DFT results

* LiBePO4 (lithium beryllium phosphate) (Pna21): DFT (r2SCAN) formation energy -2.69 eV/atom